Simulation summary

film of LiGa(100) on CaSc2O4(001) by r2SCAN+rVV10 with HSE06 band edges (remark: this method failed a lab check: a barrier's change between two metals on one substrate) → electron barrier 1.49 eV, hole barrier 3.70 eV
Al(001)/Si(001) interface with B on the Si site, 1.69×10¹⁴ per cm² by HSE06 hybrid DFT (remark: the contact is strongly strained; a lone dopant may differ; an idealized interface; the same calculation in r2SCAN failed its lab check) → energy relative to the main interface site (in place of Si, in the interior of Si) 0.75 eV, energy relative to the main interface site (in place of Si, in the third atomic layer of Si) 0.44 eV, energy relative to the main interface site (in place of Si, in the first atomic layer of Si) 0.00 eV
SnSe(010) (Cmcm) with a MgF2(100) overlayer by r2SCAN+rVV10 with HSE06 band edges → valence offset (film less substrate) -7.02 eV, conduction offset (film less substrate) 2.12 eV
film of ThN(110) on BaB2O4(11-20) by r2SCAN+rVV10 with HSE06 band edges (remark: this method failed a lab check: a barrier's change between two metals on one substrate) → electron barrier 1.13 eV, hole barrier 5.60 eV
monoclinic Ga2O3(100) with a MgGeAs2(001) overlayer by r2SCAN+rVV10 with HSE06 band edges → valence offset (film less substrate) 2.96 eV, conduction offset (film less substrate) 0.31 eV
MgO(100) with a SrZn2As2(10-11) overlayer by r2SCAN+rVV10 with HSE06 band edges → valence offset (film less substrate) 3.18 eV, conduction offset (film less substrate) -2.43 eV
NiSi/Si(110) interface, with Sb segregated at the interface by r2SCAN with HSE06 band edges (remark: this method failed its lab check) → electron barrier 0.37 eV, hole barrier 0.75 eV
LiC(101)/YOF(0001) interface by r2SCAN+rVV10 → work of separation 0.44 J/m², shortest distance across 1.89 Å, interface dipole 0.01 eV
In0.7Hf0.3O1.65–4H-SiC interface by r2SCAN with hybrid band edges (remark: a learned potential made the glass) → hole barrier 2.178 eV
AlSi on amorphous HfO2 by r2SCAN meta-GGA (remark: a learned potential made the glass; this method failed a lab check: effective work function on HfO₂) → effective work function 3.392 eV
arsenic substituting for phosphorus at the Au(001)/InP(001) interface, 1.43×10¹⁴ per cm² by r2SCAN meta-GGA (remark: an idealized interface; this method failed its lab check on Si and Ge) → energy relative to the main interface site (in place of P, in the interior of InP) 0.05 eV, energy relative to the main interface site (in place of P, in the sixth atomic layer of InP) 0.05 eV, energy relative to the main interface site (in place of P, in the fourth atomic layer of InP) 0.05 eV, energy relative to the main interface site (in place of P, in the second atomic layer of InP) 0.00 eV
RbAu(110)/LaScO3(100) interface by r2SCAN+rVV10 → work of separation 0.87 J/m², shortest distance across 2.82 Å, interface dipole -1.22 eV